First-principles data

WC run on Pt5Ag6 in Cm, monoclinic finished: N(E) within ~0.4 eV of E_F = 0.567 states/eV per atom
OFR2 run on Sr5Al6 in P-6m2, La substituting for Sr (14-fold site), 1 in 20 finished: N(E) within ~0.4 eV of E_F = 0.576 states/eV per atom